Simulation summary

Task: estimate the TASK result for O-deficient site (V_O) with added S close to the a-Al<sub>2</sub>O<sub>3</sub>/a-InGa<sub>3</sub>Zn<sub>2</sub>O<sub>8</sub> interface (d<sub>int</sub> = 0.3 Å (in a-InGa<sub>3</sub>Zn<sub>2</sub>O<sub>8</sub>, from interface #1)) (remark: one site in one model; the glass itself may hold the carrier; includes a wider rearrangement of the stack; the same calculation in HSE06 missed its lab check).
Answer: transition level above valence band of amorphous InGa3Zn2O8 (+2/0) 0.35 eV

Q: What does HISS give for an O vacancy near the interface of amorphous HfO2 on amorphous InGa3Zn2O8 (5.5 Å into the amorphous HfO2 from interface 2, at a site bonded to 4 Hf) (remark: one site in one model; one charge is only metastable; the same calculation in HSE06 missed its lab check)?
A: The transition level above valence band of amorphous InGa3Zn2O8 (+1/0) is 4.37 eV.